Formula & Space group & Case & Method & Remark & Result \\
\hline
monoclinic hafnium oxide & P2$_{1}$/c, monoclinic & oxygen monovacancy adjacent to carbon incorporated on the oxygen sublattice ($\mathrm{V_{O}}$–$\mathrm{C_{O}}$), at O sites with 4 Hf neighbors (average 2.20 Å) and 3 Hf neighbors (average 2.08 Å), spin moment 1 μB in the -1 charge state and 0 μB in the -2 charge state, with the -2 charge state in a metastable structure & DD-r2SCAN & such values missed their lab check & vertical emission energy if radiative (electron capture at charge -1) 0.15 eV; vertical photoionization energy (electron release from charge -2) 2.09 eV \\
monoclinic ZrO2 & P21/c & Nb on Zr's site, net spin 0 μB at charge +1 and 1 μB at charge 0 & HISS & such values missed their lab check & vertical emission energy if radiative (electron capture at charge +1) 0.94 eV; vertical photoionization energy (electron release from charge 0) 2.95 eV \\